First-principles data

CoPt5Cu4 (P4/mmm) was studied in MACE-MPA-0 (machine-learned potential), where its bulk modulus equals 187 GPa.